compound & space group & theory & remark & result \\
\hline
HfTi₂ & #191 & r2SCAN & - & maximum local magnetic moment 0.71 μB; μ_0M 0.00 T; spin polarization ratio at the Fermi energy (absolute value) 0.00 %; energy by which FM order is favored over the best competing order -16 meV per magnetic atom \\
Fe₅Ni₂ & #139 & r2SCAN & - & volume per atom 11.4 Å³ per atom \\
TbCdSn & P63/mmc & r2SCAN & 4f moments left out & magnetization M 0.00 Bohr magnetons per atom \\
MgGe₂O₅ & #63 & r2SCAN & - & magnetization M 0.00 Bohr magnetons per atom \\
Ca₃ZnTe₄(100) surface & #215 & r2SCAN+rVV10 & - & IP 5.31 eV \\
Ca₂GaPN₄(110) surface & #31 & r2SCAN & - & specific surface energy 0.63 J m⁻² \\
CsLa₂CuSe₄ & #63 & r2SCAN & - & shear modulus G 22 GPa; elastic modulus (E) 57 GPa \\
RbNbO(P2O7) & P21/c & r2SCAN & - & magnetization M 0.00 Bohr magnetons per atom \\